First-principles data

cubic PbF2(110)/orthorhombic Sr3GeO(100) interface by r2SCAN+rVV10 → work of separation 1.96 J/m², shortest distance across 2.32 Å, interface dipole 0.613 eV